Calculated properties

Task: estimate the r2SCAN+rVV10 result for VCl4 adsorbed on the bare (111) facet of Cu (coverage 1.14 per nm², intact).
Answer: q_ads (Bader, net) -1.14 e, adsorbate-induced work function change 0.03 eV and unsigned net spin moment of the adsorbate by Hirshfeld population analysis 2.78 μB